Simulation summary

MoSi2-type AlAu₂ (space group I4/mmm) by PBEsol → crystallographic density Dx 14.44 g/cc, formation energy with respect to competing phases 9 meV/atom, N(EF) 0.24 per eV per atom
Mn3Pt5 (space group Cmmm) by r2SCAN → crystallographic density Dx 15.94 g/cc, formation energy with respect to competing phases -4 meV/atom, cohesive energy 5.40 eV/atom, N(EF) 0.43 per eV per atom
(CH₄)(S₈) (space group P4/n) by r²SCAN+D4 → crystallographic density Dx 1.81 g/cc, formation energy with respect to competing phases 4 meV/atom
Ag₃Mg₂La₃LiAs₆ (space group P31m) by PBEsol → crystallographic density Dx 6.05 g/cc, formation energy with respect to competing phases 18 meV/atom, N(EF) 0.29 per eV per atom